First-principles data

formula	case	method	remark	result
clean (0001) surface of ruthenium	HfCl4 adsorbed on a full inhibitor layer of pentanenitrile (bound by BuCN → C5H8N* + ½ H2; 2.5 per nm²), surface cell area 1.57 nm²	r2SCAN+rVV10	not checked against measurements; the inhibitors move aside, over an unknown barrier	adsorption energy for molecular (undissociated) adsorption, negative if favourable -2.29 eV
hydroxylated m-HfO2(-111) slab with 2.3 singly coordinated and 2.3 bridge-bonded OH groups per nm² of surface	O atom (bonded to H and C, and to Hf of the surface; donating an H bond to O) of intact adsorbed CF3COOH, adsorbate coverage of 0.76 per nm²	PBEsol ΔSCF on r2SCAN+rVV10 geometries	its lab check passed, but had no case like this; at best metastable, as a reacted form is lower; a bond of the surface opens	O 1s BE (vs. E_vac of the adsorbate-free surface, one-point calibration to experiment) 537.63 eV; EB(O 1s) − EB(substrate O 1s) 2.28 eV
amorphous oxide with a metal composition of In:Ga:Zn = 3:1:2	Ga atom (neighbours O at 1.85, 1.86 and 1.90 Å; nearest metal In at 3.03 Å; 1.81 Å from the defect) with the most spin in its sphere at an O vacancy (charge +1; the missing O was bonded to 2 In, 1 Ga and 1 Zn; nearest metals Ga at 1.8 Å, In at 2.2 Å, In at 2.6 Å, Zn at 2.7 Å and Ga at 3.7 Å)	LAK on r2SCAN geometries	not checked against measurements; a learned potential made the glass; it may ionize in a larger cell; the isotropic part lacks core polarization; this form is never the stable one in HSE06	⁶⁹Ga isotropic hyperfine coupling constant 2732 MHz; principal ⁶⁹Ga hyperfine coupling constant of smallest magnitude 2658 MHz; principal ⁶⁹Ga HFCC (middle in magnitude) 2658 MHz; ⁶⁹Ga HFC tensor principal value of greatest magnitude 2880 MHz
amorphous indium gallium oxide with an atomic In:Ga ratio of 2:1	O atom (bonded to 4 In; 3.26 Å from the defect) (the higher in shift of 2 such) at interstitial H (charge +1; as a hydroxyl; nearest metals In at 2.4 Å, In at 2.6 Å, In at 2.7 Å, In at 2.7 Å and Ga at 2.9 Å)	r2SCAN	not checked against measurements; a learned potential made the glass; without the cell's charged background, about 0.2 eV higher per unit of positive charge; with the core hole its sign may differ	O 1s binding energy shift without final-state effects, relative to the O average in the defect-free film -0.06 eV; defect-induced initial-state shift in the O 1s binding energy of the same atom 0.16 eV